Calculated properties

r2SCAN meta-GGA gives vanadium (V, which isn't a vacancy) on Al's site in InAl7N8 in Cm (an ordered alloy, on the 4b site with 4 N neighbours at a mean 1.90 Å) a Bader charge of the V atom in charge state +2 of 2.03 e, a Bader charge of the V atom in charge state +1 of 1.89 e, a Bader charge of the V atom in charge state 0 of 1.67 e and a Bader charge of the V atom in charge state -1 of 1.35 e.